Task: estimate the r²SCAN result for juangodoyite Na2Cu(CO3)2 (P21/c).
Answer: constant-volume specific heat capacity at 298 K 0.787 J/g·K

Task: estimate the r²SCAN result for Sc2Cu2Ba3O5S2 (I4/mmm, no. 139).
Answer: electron Fröhlich coupling constant 1.86, E_b (electron polaron) 84 meV, electron-polaron mass m_pol 0.68 m₀ and average LO phonon energy 45 meV

Q: What does r2SCAN+U and HSE06 give for h-lithium manganese borate (remark: signs depend on the cell's orientation)?
A: The e11 component of the piezoelectric stress tensor is 0.01 C/m² and the e22 component of the piezoelectric stress tensor is 0.43 C/m².

Task: estimate the r²SCAN result for cubic barium tin oxide.
Answer: hole effective mass in the Fröhlich model 1.7 m₀ and electron Fröhlich mass 0.20 m₀

Task: estimate the r²SCAN result for germanium(IV) sulfate (R3, no. 146) (remark: signs depend on the cell's orientation).
Answer: e11 component of the piezoelectric stress tensor 0.09 C/m², e14 component of the piezoelectric stress tensor -0.33 C/m², e15 component of the piezoelectric stress tensor 0.17 C/m², e22 component of the piezoelectric stress tensor -0.03 C/m², e31 component of the piezoelectric stress tensor 0.06 C/m² and e33 component of the piezoelectric stress tensor 0.13 C/m²

Q: What does r2SCAN+U give for β-ferrous sulphate (absolute temperature 300 K)?
A: The median phonon MFP for thermal transport is 10 nm, the median speed of heat-carrying phonons is 3.0 km/s and the median relaxation time of heat-carrying phonons is 3.4 ps.

Task: estimate the r2SCAN+rVV10 result for YRbTe2 (P6_3/mmc, no. 194) (absolute temperature 300 K).
Answer: median phonon MFP for thermal transport 16 nm, median speed of heat-carrying phonons 1.5 km/s and median relaxation time of heat-carrying phonons 11 ps

Q: What does r2SCAN+U give for AlNiFrF6 (Imma, no. 74)?
A: The F_vib(50 K) is 54 meV/atom, the F_vib(100 K) is 51 meV/atom, the F_vib(200 K) is 38 meV/atom, the F_vib(298 K) is 16 meV/atom, the F_vib(600 K) is -90 meV/atom and the F_vib(1000 K) is -286 meV/atom.